Calculated properties

formula  symmetry  case  functional  remark  result
HfN  Fm-3m  vacancy-mediated migration of aluminum, on N's site, paired with a vacancy of N  PBEsol on r2SCAN geometries  not checked against measurements; activation energies built on it missed their lab check  migration barrier (in all three dimensions) 2.87 eV; top of the highest hop in which the guest moves (above the lowest guest-vacancy pair) 2.87 eV
NH2/NH-terminated amorphous Si3N4 (4.3 NH2/nm², 4.3 NH/nm²)  -  reaction Mo(CO)6 → MoC6O6(NH2)* (in which the surface's Si-N bond parts, with what it took from the surface in brackets) at a full inhibitor layer of benzenethiol (bound by PhSH + NH2* → C6H5S* + NH3; 3.4 per nm²), less one molecule per cell,, 1.16 nm² cell  r2SCAN+rVV10  one patch of a glass that a learned potential made; the slab has a lower form  reacting O-Si distance at the transition state 2.16 Å; reacting C-N distance at the transition state 1.45 Å; reacting Si-N distance at the transition state 1.98 Å
In-Ga-Zn oxide (amorphous, 1:3:6 metal atomic ratio)  -  Zn atom (bonded to 4 O; 2.76 Å from the defect) at an O vacancy holding two H (charge 0; as two H on metals; the missing O was bonded to 1 Ga and 3 Zn; nearest metals Ga at 1.9 Å, Zn at 2.0 Å, Zn at 2.0 Å, Zn at 2.3 Å and Ga at 3.4 Å)  DFT (r2SCAN)  such values missed their lab check; a learned potential made the glass  quadrupole coupling C_Q of ⁶⁷Zn 36.3 MHz; field-gradient asymmetry η 0.72
pristine Cu(111)  -  surface Cu atom (bonded to 9 Cu, and to S of the adsorbate; level with the adsorbate-free surface's top heavy atom) beside intact adsorbed SO2, coverage 1.14 per nm²  PBEsol ΔSCF on r2SCAN+rVV10 geometries  -  core-level Cu 2p3/2 binding energy (from the Fermi level, calibrated to one measured line) 933.00 eV; core-level Cu 2p3/2 binding-energy shift (relative to the substrate's own line) 0.19 eV
a stack of amorphous Y2O3 on amorphous SiO2  -  interface 2  TASK  one small model of the interface; the same calculation in HSE06 missed its lab check  valence band offset (VBM of amorphous Y2O3 less that of amorphous SiO2) 1.97 eV; conduction band offset (CBM of amorphous SiO2 less that of amorphous Y2O3) 1.00 eV
alpha-Al2O3  -  cobalt replacing aluminum (CoAl), charge -1, 3 unpaired electrons, no free-carrier scattering, averaged over directions  HSE06 (partly with r2SCAN force constants) + T-matrix and Boltzmann transport  the same calculation in r2SCAN missed its lab check on dopants that give free carriers; the defect's scattering is probably a little low; leaves out scattering by the defect's spin or reorientation  lattice thermal conductivity at 300 K (1e17 defects/cm³) 37.3 W/(m K); lattice thermal conductivity at 300 K (1e18 defects/cm³) 37.2 W/(m K); lattice thermal conductivity at 300 K (1e19 defects/cm³) 36.5 W/(m K); lattice thermal conductivity at 300 K (1e20 defects/cm³) 31.4 W/(m K); lattice thermal conductivity at 300 K (1e21 defects/cm³) 19.4 W/(m K)
amorphous Ga2O3  -  O atom (neighbours Ga at 1.88 Å (which has 5 O), Ga at 1.91 Å (4 O), Ga at 1.94 Å (5 O); 2.38 Å from the defect) at interstitial H (charge 0; as unbonded H; nearest metals Ga at 2.6 Å, Ga at 2.9 Å, Ga at 2.9 Å, Ga at 2.9 Å and Ga at 3.0 Å)  HSE06 on r2SCAN geometries  a learned potential made the glass; the structure isn't a minimum in HSE06; this form is never the stable one in HSE06  isotropic ¹⁷O hyperfine coupling -21.6 MHz; principal ¹⁷O hyperfine value (smallest in size) -13.2 MHz; principal ¹⁷O hyperfine value (middle in size) -13.3 MHz; principal ¹⁷O hyperfine value (largest in size) -38.3 MHz
gas-phase dissociation GeH2(py) → GeH(py) + H  -  py: pyridine  ωB97M-V//ωB97X-D3(BJ)  not checked against measurements  bond dissociation energy at 0 K 2.93 eV
gas-phase reaction PBr3 + NH3 → PBr2(NH2) + HBr  -  -  ωB97M-V//PBE0-D3(BJ)  not checked against measurements  reaction enthalpy at 298 K 0.3 kJ/mol; Gibbs energy of reaction at 298 K and 1 bar -2 kJ/mol; Gibbs energy of reaction at 500 K and 1 bar -5 kJ/mol; Gibbs energy of reaction at 700 K and 1 bar -8 kJ/mol
Si(100)(2×1)-F, one F atop each dimer atom  -  etch step F2(g) → F (on a further Si) + F (on its neighbour Si and the site's own Ge), with the surface's Si-Ge (the named bond) parted (the first reaction of F2 near the Ge-Si back bond of (*Si)2(*SiF)GeF; Ge in place of the reacting Si atom), 1.18 nm² cell  r2SCAN+rVV10  -  zero-point correction to the activation barrier (from the adsorbed state) -0.02 eV; zero-point correction to the transition-state energy (relative to the separated reactants) 0.00 eV; zero-point correction to the adsorption energy before reaction 0.02 eV; zero-point correction to the reaction energy (from the separated reactants to the product) 0.05 eV
t-phase ZrO2 (P42/nmc) with 6.25% Gd (cation-site basis) and 1.56% compensating O vacancies (O-site basis)  -  clamped to the polar phase's (001) plane at +1% biaxial strain, in its own lowest orientation, one quasi-random Zr30Gd2O63 cell  r2SCAN+rVV10  not checked against measurements  shortest edge of the pseudocubic cell 5.077 Å; middle edge of the pseudocubic cell 5.139 Å; longest edge of the pseudocubic cell 5.330 Å
wurtzite GaN  P63mc  Mo on Ga's site, net spin 0 μB at charge +3 and 1 μB at charge +2  DD-r2SCAN  from an extrapolated curve; such barriers missed their lab check, and real ones can be far lower  classical capture barrier from the configuration-coordinate curves (electron capture at charge +3) 1.67 eV